DFT results

| Compound | System | Method | Remark | Bader charge of Si (ground state) [e] | Bader charge of Si (with the core hole, counting its charge) [e] | Range of the initial-state Si 2p3/2 shifts over the like atoms (highest less lowest) [eV] |
|---|---|---|---|---|---|---|
| adsorbate-free Si(100) with buckled Si-Si dimers in a p(2×2) arrangement | surface Si atom (bonded to 3 Si, and to F of the adsorbate; 0.3 Å below the adsorbate-free surface's top heavy atom; one of 3 alike) beside reacted ClF3 (split into Cl (on Si) and 3 × F (on Si)), coverage 0.85 per nm² | r2SCAN on r2SCAN+rVV10 geometries | other products may be lower | 0.83 | -0.24 | 0.15 |